{"compound": "Ba₈In₃", "space_group": "Pm3̄m", "method": "r2SCAN meta-GGA", "quadrupole coupling size (In) [MHz]": 65.6, "highest NQR line (In) [MHz]": 10.9}
{"compound": "RbAuBr₂Cl", "space_group": "I4/mmm", "method": "r2SCAN+rVV10", "energy of formation [eV per atom]": -1.1}